Computed values

With r²SCAN, we obtain for HgInPTe (R3m) (remark: without LO-TO splitting) a highest-frequency Γ mode without LO–TO splitting of 292 cm-1.